Sn-doped InN (P63mc, 6.25% of In sites substituted, 2.0×10²¹ cm⁻³), periodically repeated neutral dopants, lattice constants fixed at the undoped r2SCAN values, no SOC; TASK on r2SCAN geometries (remark: the same calculation in HSE06 missed its lab check); rise of the absorption edge (undoped host with as many electrons in rigid bands) 2.334 eV; optical effective mass (undoped host with as many electrons in rigid bands) 0.525 m_e; unscreened plasma energy (undoped host with as many electrons in rigid bands) 2.30 eV
heavily doped InSb (F-43m) with 6.25% substitution of Sb by Se ([Se] = 9.0×10²⁰ cm⁻³), ordered neutral dopants, r2SCAN+rVV10 lattice parameters of the pristine host, spin-orbit coupling neglected; r²SCAN (remark: the same calculation in HSE06 missed its lab check); rise of the absorption edge (undoped host with as many electrons in rigid bands) 1.156 eV; optical effective mass (undoped host with as many electrons in rigid bands) 0.205 m_e; unscreened plasma energy (undoped host with as many electrons in rigid bands) 2.46 eV
InSb (F-43m) with Se on 1.56% of the Sb sites (2.3×10²⁰ cm⁻³), periodic array of neutral dopants, at the undoped r2SCAN+rVV10 lattice, no spin-orbit coupling; LAK on r2SCAN geometries (remark: the same calculation in HSE06 missed its lab check; the sampled k-points may miss some valleys); rise of the absorption edge (undoped host with as many electrons in jellium) 0.806 eV; optical effective mass (undoped host with as many electrons in jellium) 0.165 m_e; unscreened plasma energy (undoped host with as many electrons in jellium) 1.37 eV
MgZnO2(Pmc21):Ce_Zn 6.25%, 1.3×10²¹ cm⁻³, ordered alloy, neutral dopants in a periodic supercell, undoped r2SCAN lattice parameters, without SOC; LAK on r2SCAN geometries (remark: the same calculation in HSE06 missed its lab check); rise of the absorption edge (undoped host with as many electrons in rigid bands) 1.094 eV; optical effective mass (undoped host with as many electrons in rigid bands) 0.505 m_e; unscreened plasma energy (undoped host with as many electrons in rigid bands) 1.90 eV